First-principles data

cubic rubidium tetrafluoroaurate [Pm-3m, no. 221] / G0W0 with spin-orbit coupling / computed electronic band gap 7.76 eV
monoclinic Rb2Tl8S5 (rubidium thallium sulfide) [C2/m, no. 12] / HSE06 / computed electronic band gap 0.95 eV